Within HSE06 ΔSCF, a Zn atom (bonded to 4 O at 1.86 to 2.21 Å; 2.7 Å from the defect's centre; 1.2 Å into the amorphous InGaZnO4 from the interface) at an O vacancy with added N (charge +5; 2.8 Å into the amorphous InGaZnO4 from the interface) in a stack of amorphous SiO2 on an amorphous InGaZnO4 substrate (structural model 2) (remark: atoms' shifts narrowly missed their lab check; one small model of the interface; includes a wider rearrangement of the stack; an unsure alignment; atoms move off their sites; the defect has rebonded away from its first site) is found to have a ΔEB(Zn 2p) relative to the same atom in the defect-free system of 1.48 eV.
A Ga atom (bonded to 6 O at 1.90 to 2.12 Å) in amorphous gallium zinc oxide with an atomic Ga:Zn ratio of 5:1 (undefected host, quenched structure no. 7) was studied in r2SCAN with semicore states (remark: such values missed their lab check; a learned potential made the glass), where its quadrupole interaction constant C_Q of the ⁷¹Ga nucleus equals -15.8 MHz.
The band of the antisymmetric N-H stretch of NH2 bonded to Si (one mode per cell) at the reacting site after the step N-H* + HfI4 → N-HfI3* + HI on β-Si3N4(0001) surface terminated with 6.0 NH2 and 6.0 NH per nm² (1.5 nm² per periodic cell) was studied in rev-vdW-DF2 (remark: such values missed their lab check in r2SCAN+rVV10; the product may have lower forms), where its harmonic vibrational frequency equals 3482 cm^-1.
the surface reaction (CH3)3CNH2* → CH3C(CH2)(CH3)NH2* + H* over Rh(111) at a Me-amd coverage of 2.5 per nm² (1.57 nm² cell, Me-amd: N,N'-dimethylacetamidinate) was studied in r2SCAN+rVV10//rev-vdW-DF2 (remark: the same calculation in rev-vdW-DF2 missed its lab check on clean surfaces' barriers; the slab's lower magnetic state isn't used; the clean surface's cell may differ in width), where its ΔEa,app (covered − clean), with gas-phase reference states equals 0.40 eV.
Y-doped rutile TiO2 with 2 Y replacing Ti and 1 O vacancy per 8 formula units (lowest-energy configuration found, (110) film epitaxially strained to RuO2, space group Cm) was studied in r2SCAN+rVV10 (remark: not checked against measurements; the rutile cell may be better seen as another phase, as it has trigonal-prismatic sites; the rutile cell is partly reconstructed; for one orientation of the dopants), where its strain energy relative to the unstrained cell equals 81.7 meV per formula unit and its mean in-plane stress σ∥ (tension positive) equals -3.8 GPa.
The reaction S-S + H2O → S-OH + H-S of one molecule with one S-S bond in amorphous phase of GeS2 (one 2.06 Å site chosen for a low transition-state energy, attacked S having 1 S and 1 Ge nearest neighbours, leaving S having 1 S and 1 Ge, at an angle of 100° to the bond) was studied in PBE0-D3(BJ) on r2SCAN+rVV10 geometries (remark: barely checked against measurements; a learned potential made the glass; other bonds change too; probably about 0.2 eV too low, to judge by coupled cluster on molecules; the highest of 2 saddles), where its ETS (vs. free gas + empty glass) equals 1.87 eV and its activation energy relative to the molecule's lowest-energy state next to the bond equals 2.28 eV.
An In atom (bonded to 6 O; 3.82 Å from the defect) at an O vacancy holding two H (charge +2; as one H on metal and a hydroxyl; the missing O was bonded to 2 In and 1 Zn; nearest metals Zn at 1.9 Å, In at 2.3 Å, In at 2.5 Å, Zn at 2.7 Å and In at 3.4 Å) in amorphous indium zinc oxide with an atomic In:Zn ratio of 5:1 was studied in r2SCAN (remark: not checked against measurements; a learned potential made the glass; without the cell's charged background, about 0.2 eV higher per unit of positive charge; with the core hole its sign may differ), where its initial-state In 1s core-level binding energy shift relative to the In average in the defect-free film equals -0.35 eV and its In 1s binding energy shift in the initial-state approximation, relative to the same atom without the defect equals 0.06 eV.
An O atom (neighbours In at 2.07 Å (which has 6 O), In at 2.16 Å (6 O), In at 2.19 Å (5 O), In at 2.21 Å (5 O)) in amorphous In-Ga oxide (In:Ga = 1:1) (defect-free, quenched sample 7, 1 eV broadening, energy scale calibrated to ZnO's measured peak) was studied in LAK with a full core hole on r2SCAN geometries (remark: such values missed their lab check; a learned potential made the glass), where its X-ray absorption onset E_onset at the O K edge (0.25 Mb criterion) equals 531.87 eV, its O K-edge XAS centroid (528–548 eV) equals 538.16 eV, its 1st peak energy in O K-XANES (of 2 peaks) equals 533.6 eV and its energy position of oxygen K-edge XANES peak 2 of 2 equals 538.9 eV.
H3O⁺-assisted hydrolysis of SiH2(GeH3)–OH (a cluster mimicking SiGe) at the Si–O bond in water (associative pathway, 3 additional explicit waters, etchant concentration 1 mol/L) was studied in ωB97M-V/SMD//B3LYP-D4 (remark: this method missed its lab check; probably too high, as the hydronium must stay beside the bond), where its gas-phase ΔEel part of the activation Gibbs energy at 25 °C equals -52.3 kJ/mol, its continuum solvation contribution to ΔG‡ at 25 °C equals 39.0 kJ/mol, its vibrational zero-point term in the activation Gibbs energy at T = 25 °C equals 11.1 kJ/mol, its thermal enthalpy part of the Gibbs energy barrier at 25 °C equals 0.1 kJ/mol and its entropic contribution (−TΔS‡) to the Gibbs free energy of activation at 25 °C equals 50.2 kJ/mol.
Within r2SCAN+rVV10, acetylacetone (enol) adsorbed on hydroxylated tetragonal SrTiO3(001), SrO-ended, with 3.3 OH that bridge two Sr and 3.3 lattice OH per nm² (coverage 0.83 per nm², intact) (remark: the real surface's reconstruction is left out; the surface is metastable, as it has a lower form; at best metastable, as a reacted form is lower in r2SCAN+rVV10; a bond of the surface opens) is found to have a total Bader charge summed over the adsorbate atoms, net of nuclear charge of -0.34 e and a change in vacuum level on adsorption of 1.14 eV.
Within HSE06, the point defect Ag_Si in 3C-silicon carbide in F-43m (overall spin moment 2 μB when the defect charge is -1, 1 μB when it is -2) (remark: the spin is unsure; such values missed their lab check) is found to have an emission FWHM at 0 K for hole capture in charge state -2 of 0.32 eV.
An In atom (with a share of the trapped electrons; neighbours O at 2.11, 2.16, 2.16 and 2.20 Å; nearest metal Zn at 2.58 Å; 2.67 Å from the defect) at interstitial H (charge -1; as a hydroxyl; nearest metals Ga at 2.5 Å, In at 2.6 Å, In at 2.7 Å, Zn at 2.8 Å and In at 2.8 Å) in amorphous In-Ga-Zn-O (In:Ga:Zn = 3:1:1) was studied in HSE06 ΔSCF on r2SCAN geometries (remark: not checked against measurements; a learned potential made the glass; it may ionize in a larger cell; metals trap two of the electrons, and in HSE06 such forms are almost never as stable as charge +1; without the cell's charged background, about 0.2 eV higher per unit of positive charge), where its In 3d chemical shift in binding energy, referenced to the average of all In sites in the defect-free film equals -0.86 eV.
Within DD-PBE0 on HSE06 geometries, W_In-Mg_Zn in InGaZnO4 (IGZO) in P2/m (Ga and Zn ordered in rows, charge +2, spin 1/2, on the In site with 6 O at a mean 2.19 Å, about C1 symmetry, nucleus: W with 6 O at 1.92 to 2.04 Å, part of the defect and with the most spin) (remark: transition-metal guests' couplings missed their lab check; sensitive to the k-mesh; much of the isotropic part may be the PAW potential's error; the PAW potential made test molecules' isotropic parts too large; the orbital term is left out, and may be large; the isotropic part lacks core polarization) is found to have an isotropic hyperfine parameter a for ¹⁸³W of -124 MHz.
Within r2SCAN+rVV10, an isolated Nb adatom at the A step of stepped Pt(111) (square microfacet) (remark: this method missed its lab check on metal adatoms; the adatom is metastable, as it's lower once it enters or rearranges the surface; the slab's magnetism may be an artefact) is found to have an E_ads(step foot) relative to the gas-phase atom (negative = exothermic) of -8.366 eV.
Within ωB97M-V//ωB97X-D3(BJ), gaseous Fe(CO)4(PF3) (name: tetracarbonyl(trifluorophosphine)iron) (remark: the ion is at best metastable) is found to have a C 2p weight in the excess-electron MO of the relaxed anion of 33 %, a Fe 3d weight in the excess-electron MO of the relaxed anion of 31 %, an O 2p weight in the excess-electron MO of the relaxed anion of 19 %, a C 2s weight in the excess-electron MO of the relaxed anion of 10 %, an added-electron orbital character not attributable to occupied free-atom shells (geometry-optimized anion) of 4 % and a root-mean-square orbital radius r_rms of the excess electron (relaxed anion) of 1.8 angstrom.
Sn on Mo's site in MoN in Pnma (rich limits set by the pure elements or spontaneous vacancies, ignoring other compounds) was studied in r2SCAN (remark: not checked against measurements; the perfect host can distort, which makes this less sure), where its solution energy of Sn under Mo-rich conditions, relative to bulk Sn equals 4.15 eV and its solution energy of Sn under N-rich conditions, relative to bulk Sn equals 3.13 eV.
crystalline GaAlAs2 (P-4m2) with 3.4×10²⁰ cm⁻³ of Se impurities at 1.56% As-site occupancy (ordered alloy, periodically repeated neutral dopants, lattice constants fixed at the undoped r2SCAN values, no SOC) was studied in r2SCAN (remark: not checked against measurements), where its impurity potential seen by electrons 0.00 eV from EC at a crystal momentum transfer of 1.11 Å⁻¹ (rms matrix element × V_cell) equals 85 eV Å³.
O vacancy with added Cl near the amorphous La2O3/amorphous SiO2 interface (0.5 Å deep in a-La2O3, measured from interface 1) was studied in HISS (remark: one site in one model; includes a wider rearrangement of the stack; its depth differs with its charge; the same calculation in HSE06 missed its lab check), where its (+1/-1) charge transition level above the VBM of amorphous La2O3 equals 3.71 eV.
Within r2SCAN, a metal with a share of the trapped electrons at interstitial H (charge -1; with two electrons trapped on metals) in amorphous In-Ga-Zn-O (In:Ga:Zn = 2:1:2) (remark: such values missed their lab check; a learned potential made the glass; most sites may ionize in a larger cell; most sites include a lasting rearrangement of the glass; most sites are probably less stable than at charge +1) is found to have a mean abs(C_Q) of ⁶⁷Zn for 13 sites with Zn as that atom of 20.9 MHz, a smallest magnitude of C_Q = e²qQ/h for ⁶⁷Zn among 13 sites where the species is Zn of 11.4 MHz, a 13-site maximum of the magnitude of C_Q = eQV_zz/h for Zn-67 where the atom in question is Zn of 31.6 MHz and a ⁶⁷Zn NQCC (C_Q) magnitude scatter (1σ, N = 13 Zn sites) of 6.1 MHz.
Hf(NMe2)4 adsorbed on AlN(10-10), with one NH2 on each top Al and one H on each top N (coverage 1.08 per nm², intact) was studied in r2SCAN+rVV10, where its slab deformation energy equals 0.40 eV, its distortion energy of the adsorbate, E_dist,ads equals 0.46 eV, its interaction energy (E_int) of the distorted fragments, adsorbate and surface equals -1.86 eV and its ΔEc,nl on adsorption (nonlocal dispersion term) equals -0.84 eV.
Within LDA, Ba-substituted perovskite SrTiO3 (4 Ba on Sr sites per 8 formula units) (one quasi-random cell, (110) film at 0% biaxial strain, space group Cc, pseudocubic axes a ≤ b) (remark: not checked against measurements; for one orientation of the dopants; omits the quantum motion that keeps real SrTiO3 non-polar; includes local shifts around the defects) is found to have an avg. Ti polar shift ∥ a of 0.049 angstrom, a mean polar off-centring of titanium along the b axis of 0.049 angstrom and a mean Ti polar displacement ⟨uc⟩ of 0.051 angstrom.
a short-circuited W(110)/Hf0.5Zr0.5O2(001)/W(110) capacitor with a polar Pca2_1 film (8 cation planes thick, ordered alloy, bcc W strained to fit the film, abrupt single-domain model, polarization counted from cubic fluorite, with Mg in place of all the outermost cations and 1 O removed for each outermost cation at its top interface, polarized away from the top interface) was studied in HSE06 band edges on the r2SCAN+rVV10 line-up (remark: this method missed its lab check; the film became distorted at an interface), where its φBn at the interface where P points from the electrode into the film equals 3.12 eV, its electron Schottky barrier height with polarization pointing toward the interface equals 2.37 eV, its hole SBH at the interface on the tail side of the polarization vector equals 2.68 eV and its hole barrier height for polarization directed toward the interface equals 3.42 eV.
Sr_La-Al_La in hexagonal lanthanum oxide in P-3m1 (charge -1, C1 but nearly Cs symmetry, atom: the defect's Al, with 4 O as neighbours) was studied in r2SCAN, where its maximum eigenvalue of the atom's 3×3 on-site Hessian block (all other atoms frozen) equals 25.7 eV/Å², its intermediate principal value of the onsite force-constant tensor Φii (all other atoms clamped) equals 24.5 eV/Å² and its on-site IFC (softest axis, other atoms fixed) equals 20.9 eV/Å².
Within LAK, H on the O sublattice in amorphous HfO2/amorphous SiO2 between TiN(001) electrodes with 1.7 excess O per square nanometre (10.9 Å from the electrode's outer plane at interface 1 (with the amorphous HfO2) and 1.3 Å from the boundary between the oxides, in the amorphous HfO2, at a site bonded to 3 Hf, 8.6×10¹³ per cm²) (remark: one site in one model; another charge is nearly as low; unstable Bader basins) is found to have a Bader electrons gained by the electrode from the defect of -0.42 and a charge state of the H atom by Bader charge partitioning of -0.57 e.
atomic H adsorbed on Ni-terminated δ-Ni2Si(100) (axes b < a < c) precovered with 6.7 I per nm² (1.05 nm² cell) was studied in rev-vdW-DF2 (remark: this method missed its lab check on clean surfaces), where its H2(g)-referenced formation energy equals -0.18 eV and its change in adsorbate binding energy from the clean surface (positive = weakened, negative = strengthened) equals 0.09 eV.
Zn_Ga-Mn_Ga in wurtzite gallium nitride (charge 0, spin 3/2, about Cs symmetry, nucleus: Zn with 4 N at 2.00 to 2.13 Å, part of the defect, 3.2 Å from the atom with the most spin) was studied in DD-PBE0 on HSE06 geometries, where its zinc-67 nuclear quadrupole coupling constant (NQCC) equals 22.3 MHz and its net spin within the atom's Voronoi cell equals 0.003 electrons.
Within r2SCAN, TiAl (titanium aluminide) in P4/mmm (L1_0 phase under (110) equibiaxial tension with the out-of-plane stress relaxed) is found to have an effective elastic constant of the slowest sound wave at a biaxial strain of 4% of 30.0 GPa.
Within r2SCAN ΔSCF on r2SCAN+rVV10 geometries, a C atom (in C9H17N2Zr; bonded to 3 H and N; one of 4 alike) of reacted ZrCp(NMe2)3 (split into C9H17N2Zr (on O) and C2H6N (on Si)) on dried a-SiO2 with strained, exposed Si atoms and 1.4 free OH groups per nm² (surface coverage 0.69 nm⁻²) (remark: not checked against measurements; one small patch, and a learned potential made the glass; the surface is metastable, as it has a lower form; other products may be lower) is found to have a C 1s XPS peak shift on the binding-energy scale, referenced to the C site bonded to 3 H and N in the gas-phase ZrCp(NMe2)3 precursor of -0.02 eV and an initial-state part of the C 1s shift (relative to C bonded to 3 H and N in gaseous ZrCp(NMe2)3) of 0.69 eV.
A Cl atom (bonded to W; Cl-W 2.36 Å) of intact adsorbed WCl5 on bare CoSi2(111) slab whose topmost trilayer is Si–Co–Si (surface coverage 0.91 nm⁻²) was studied in r2SCAN ΔSCF on r2SCAN+rVV10 geometries (remark: not checked against measurements; may be in another magnetic state; at best metastable, as a reacted form is lower; a charge-transfer final state, so the main line may lie higher), where its Cl 2p3/2 binding energy shift relative to Cl bonded to H in gas-phase HCl (work function of the adsorbate-free surface added) equals -5.06 eV and its Cl 2p3/2 BE shift due to final-state effects, referenced to Cl bound to H in HCl vapor (WF of the adsorbate-free surface added to the BE) equals -4.37 eV.
Si2H6* on Ni/Si-terminated NiSi(111) precovered with 6.9 Cl*/nm² (slab cell with a surface area of 1.16 nm²) was studied in r2SCAN+rVV10//rev-vdW-DF2 (remark: the same calculation in rev-vdW-DF2 missed its lab check on clean surfaces; an adsorbed state may be short-lived; it binds differently on the clean surface), where its change in adsorbate binding energy from the clean surface (positive = weakened, negative = strengthened) equals 0.07 eV.
Within HSE06 on r2SCAN+rVV10 geometries, P42/nmc Hf0.5Zr0.5O2 containing 1.56% uncompensated V_O per O site (in-plane cell vectors of the polar phase's (111) plane scaled by 0% biaxial strain, own orientation of lowest energy, one special quasi-random Hf16Zr16O63 cell) (remark: not checked against measurements) is found to have a ΔE_HOMO relative to the polar Pca2_1 film, aligned at the anions of 0.21 eV and a CBM relative to the polar Pca21 film's CBM, anion-aligned of 0.08 eV.
Within TASK, Cu replacing In near the interface of an amorphous HfO2 layer on amorphous In3GaZn2O8 (interface 2, depth 0.6 Å into a-In3GaZn2O8, 6 oxygen neighbors) (remark: one site in one model; one charge is only metastable; the glass itself may hold the carrier; includes a wider rearrangement of the stack; involves a charge at which the stack's own anions bond to each other; not converged with the cell's size) is found to have a (+1/0) charge transition level above the VBM of amorphous In3GaZn2O8 of -0.99 eV.